Simulation summary

CsLiCdP2O7 in No. 26; r2SCAN; K/μ: 2.19; longitudinal wave speed cL: 4.53 km s⁻¹; shear wave velocity: 2.41 km s⁻¹; average sound speed v_avg: 2.69 km s⁻¹; θ_Debye: 325 K; glass limit of κ_lat: 0.86 W/(m·K)
NaAg2CeCl8 in P2/m; HSE06; calculated band gap Eg: 0.30 eV